DFT results

Crystal; Symmetry; Case; Theory; low-frequency dielectric constant
ordered Ca0.25Sr0.75S; No. 123; +3% biaxial strain in the (100) plane, other dimensions held; r²SCAN; 14